Within DFT-LDA, LiNbRuSi (lithium niobium ruthenium silicide) (F-43m, #216) is found to have a volume of 13.1 Å³ per atom.